orthorhombic TiNiSi (Pnma)
functional: WC
density of states within about 0.4 eV of the Fermi energy: 0.540 states/eV per atom

Fe₁₄AlSn (Cmmm), +1% (010) biaxial strain
functional: PBEsol
density of states within about 0.4 eV of the Fermi energy: 0.938 states/eV per atom
degree of spin polarisation around EF: -3.97 %
largest local spin magnetic moment μ_spin: 2.391 Bohr magnetons
total energy per atom referenced to zero strain: 2.284 meV/atom
average in-plane normal stress (+ tensile, − compressive): 3.313 GPa

Cu3AgPb2Te6 (P1), +3% uniaxial strain along [001]
functional: OFR2
density of states within about 0.4 eV of the Fermi energy: 0.565 states/eV per atom

Ir₂AgPt₃Ni₂Al₈ (Amm2)
functional: PBEsol
density of states within about 0.4 eV of the Fermi energy: 0.338 states/eV per atom

V₁₅Fe (Cmmm), under 4 GPa
functional: MS0
density of states within about 0.4 eV of the Fermi energy: 1.409 states/eV per atom

Hf2NbSnS8 (P2/m), -1% uniaxial strain along [001]
functional: r2SCAN
density of states within about 0.4 eV of the Fermi energy: 0.266 states/eV per atom

Ba₅Ga₅Sn (P6̄m2), +3.6% (0001) biaxial strain
functional: SG4
density of states within about 0.4 eV of the Fermi energy: 0.418 states/eV per atom

TiFeN (P4/nmm), spins up-up-down-down
functional: PBEsol
density of states within about 0.4 eV of the Fermi energy: 0.758 states/eV per atom
largest local spin magnetic moment μ_spin: 1.738 Bohr magnetons
energy referenced to the calculation started from parallel spins: 123.3 meV per Fe atom

ZrSeTe (P1)
functional: MS2
density of states within about 0.4 eV of the Fermi energy: 0.186 states/eV per atom

Ni₈Al₂P (Immm), +2.4% [100] uniaxial strain, lateral dimensions fixed
functional: r2SCAN
density of states within about 0.4 eV of the Fermi energy: 0.728 states/eV per atom
total energy per atom referenced to zero strain: 6.280 meV/atom
σ (uniaxial, tension positive): 7.604 GPa

TaNbWMo (Imm2)
functional: rVV10
density of states within about 0.4 eV of the Fermi energy: 0.755 states/eV per atom

Cr₃NbHf₂N₆ (P3m1)
functional: r2SCAN
density of states within about 0.4 eV of the Fermi energy: 0.278 states/eV per atom
degree of spin polarisation around EF: 2.86 %
largest local spin magnetic moment μ_spin: 2.440 Bohr magnetons

Co5NiO8 (F-43m)
functional: MS0
density of states within about 0.4 eV of the Fermi energy: 0.693 states/eV per atom
degree of spin polarisation around EF: -14.69 %
largest local spin magnetic moment μ_spin: 2.929 Bohr magnetons

Zr₃Ta₄C₇ (R3m)
functional: vdW-DF-cx
density of states within about 0.4 eV of the Fermi energy: 0.282 states/eV per atom

Cr5B3 (I4/mcm), +1.5% biaxial strain in the (001) plane
functional: SCAN+rVV10
density of states within about 0.4 eV of the Fermi energy: 0.750 states/eV per atom
total energy per atom referenced to zero strain: 7.788 meV/atom
average in-plane normal stress (+ tensile, − compressive): 9.324 GPa

TaRe₃S₄Te₄ (Pm)
functional: optPBE-vdW
density of states within about 0.4 eV of the Fermi energy: 0.233 states/eV per atom